Calculated properties

compound; symmetry; system; method; band gap by G0W0 from r2SCAN with spin-orbit coupling [eV]; splitting of the conduction edge between the spins by G0W0 from r2SCAN with spin-orbit coupling [eV]; margin from the conduction edge up to the lowest empty d level by G0W0 from r2SCAN with spin-orbit coupling [eV]
tetragonal Cs2NiO2; I4/mmm; start: r²SCAN; spin-polarised G0W0 from r2SCAN (with r2SCAN+U's spin-orbit coupling added); 3.94; 0.00; 0.00
orthorhombic YMoO3; Pnma; start: r²SCAN; spin-polarised G0W0 from r2SCAN (with r2SCAN+U's spin-orbit coupling added); 2.34; 0.00; 0.00
rhombohedral Sc3VO6; R-3; start: r²SCAN; spin-polarised G0W0 from r2SCAN (with r2SCAN+U's spin-orbit coupling added); 2.24; 0.92; 0.00
tetragonal NbSiO4; I4_1/amd; start: r²SCAN; spin-polarised G0W0 from r2SCAN (with r2SCAN+U's spin-orbit coupling added); 2.33; 0.00; 0.00